- tetragonal Ga1 K1 S4 Sn1 [#82]: HSE06 calculated direct gap Eg,dir 3.564 eV [experimental value: Ga1 K1 S4 Sn1 (cubic, Pa-3): band gap = 2.1 eV]
- AgTeF6 [Fm-3m]: PET-MAD-S 1.6 (machine-learned potential) formation energy -1.84 eV per atom